DD-r2SCANH run on ordered Na₀.₅Li₁.₅Se (P4̄m2), with the lattice vectors of NaLi₃S₂ finished: calculated smallest direct gap = 4.762 eV
WC run on Li2AuAs (Cmcm) finished: calculated band gap = 0.0 eV